DFT results

We ran HISS on C_O with an additional H near the a-SiO₂/a-InGaZnO₄ interface, model 2 (in the amorphous SiO₂, 1.7 Å away from interface 1) (remark: one site in one model; a metastable level in HSE06; the passivant doesn't stay bonded at the defect; includes a wider rearrangement of the stack; an unsure charge correction; the same calculation in HSE06 missed its lab check) and found that its Fermi level above the amorphous InGaZnO₄ VBM at which charge states +4 and +3 have equal formation energy is 2.67 eV.